{"formula": "triclinic Cs₁₆K₂Ti₄O₁₇", "sg": "P-1", "xc": "r2SCAN meta-GGA", "ΔEf [eV per atom]": -2.12}